Calculated properties

r²SCAN run on orthorhombic Fe11VY(013) surface in Imm2, No. 44 finished: surface energy = 2.29 J/m2
Boltzmann equation in r2SCAN+rVV10 run on ferrielectric InCuP2S6 finished: share of the lattice thermal conductivity that is tunnelling between modes at 300 K by the Boltzmann equation in r2SCAN = 3.69 %, ratio of the best direction's lattice thermal conductivity to the worst's at 300 K by the Boltzmann equation in r2SCAN = 6.95, lattice thermal conductivity in its worst direction at 300 K by the Boltzmann equation in r2SCAN = 0.55 W/(m K), mean width of the phonons, as a share of their frequency, at 300 K by the Boltzmann equation in r2SCAN = 2.16 %, mean lattice thermal conductivity at 300 K by the Boltzmann equation in r2SCAN = 2.70 W/(m K)
HSE run on tetragonal Ga3CuAs2Se2 in P-4m2, No. 115 finished: calculated least direct gap = 1.04 eV
harmonic phonons in HSE06 (as a correction to r2SCAN's) run on rhombohedral Cd2SiO4 in R-3, No. 148 (remark: relaxed again to a volume 9% larger than its try's) finished: mean phonon frequency by HSE06 = 387 cm⁻¹, zero-point energy by HSE06 = 72.0 meV per atom, lowest phonon among the waves that double the cell (negative if imaginary) by HSE06 = 27 cm⁻¹, top of the phonon spectrum by HSE06 = 984 cm⁻¹, root-mean-square displacement of O along one axis at 0 K by HSE06 = 0.0625 Å, mean force constant of O by HSE06 = 280 N/m
phonons at Γ and the response to a field (r2SCAN+rVV10) run on NaLuTe2 in R-3m finished: static permittivity, as AMSET was given it = 13.3, polar phonon's effective energy = 22 meV
HSE run on orthorhombic NbLuN2 in Pnma, No. 62 finished: calculated band gap = 0.00 eV
r²SCAN run on hexagonal Zn10LaCa(10-11) surface in P6/mmm, No. 191 finished: surface energy = 1.08 J/m2
HSE run on tetragonal GaCu2BSe4 in I-4, No. 82 finished: volume = 19.5 Å³/atom
r2SCAN+DMFT at 600 K with a fixed double counting, paramagnetic, with an assumed rate for phonons run on rhombohedral Co9Lu2Ca in R-3m, No. 166 finished: resistivity at 600 K by DMFT = 96 μΩ cm
r²SCAN run on rhombohedral FeMo4Ta5 in R-3m, No. 166 finished: largest atomic moment = 1.41 μB, magnetisation = 0.00 T, size of the spin polarisation at Fermi level = 0.00 %, lead of parallel spins over the best other order = -20 meV per magnetic atom
HSE run on SrLa2O4 in Fd-3m finished: lattice thermal conductivity along a at 300 K by the Boltzmann equation in HSE06 = 7.82 W/(m K), lattice thermal conductivity along b at 300 K by the Boltzmann equation in HSE06 = 7.82 W/(m K), lattice thermal conductivity along c at 300 K by the Boltzmann equation in HSE06 = 7.82 W/(m K), free path beyond which half of the heat is carried at 300 K by the Boltzmann equation in HSE06 = 95.8 nm, mean lattice thermal conductivity with one isotope of each element at 300 K by the Boltzmann equation in HSE06 = 7.83 W/(m K), share of the heat-carrying phonons' scattering that is by four-phonon collisions at 300 K by the Boltzmann equation in HSE06 = 4.8 %
r2SCANh run on trigonal Ti4Li2O9 in P-3c1, No. 165 finished: magnetic moment = 0.00 μB/atom